{"compound": "Mg8Tl", "space_group": "I4/mmm, No. 139", "method": "r²SCAN", "E_f [eV per atom]": -0.01}